Task: estimate the B2GP-PLYP-D3(BJ)//ωB97X-D3(BJ) result for the gas-phase dissociation Si(OMe)3(Me-amd) → Si(OMe)2(Me-amd) + OCH3 (Me-amd: N,N'-dimethylacetamidinato) (remark: not checked against measurements).
Answer: bond dissociation energy at 0 K 4.75 eV